Calculated properties

TiTa₃B₄ (Pmm2) was studied in r2SCAN meta-GGA, where its K0 equals 280 GPa. LuCoAl (Amm2) was studied in r2SCAN meta-GGA, where its K0 equals 99 GPa. Within r2SCAN meta-GGA, Zr₈Si (I4/mmm) is found to have a K0 of 101 GPa. Within r2SCAN meta-GGA, Tb₂Pt₂Pb (P4/mbm) is found to have a K0 of 105 GPa. Gd3YO6 (Ia-3) was studied in r2SCAN meta-GGA, where its K0 equals 143 GPa. Sc₄AuGa₃ (P4/mmm) was studied in r2SCAN+rVV10, where its K0 equals 93 GPa. Within r2SCAN meta-GGA, Fe₃Pt₇ (C2/m) is found to have a K0 of 234 GPa. Within r2SCAN meta-GGA, ZrCuSn (Pnma) is found to have a K0 of 122 GPa. Dy₅Hg₂Bi (I4/mcm) was studied in r2SCAN meta-GGA, where its K0 equals 63 GPa. NaBi₅Ta₄O₁₈ (Cm) was studied in r2SCAN+rVV10, where its K0 equals 82 GPa. Within r2SCAN meta-GGA, CaNi₂O₃(O₂) (Pmmn) is found to have a K0 of 103 GPa. silicon diselenide (Fdd2) was studied in r2SCAN+rVV10, where its K0 equals 23 GPa.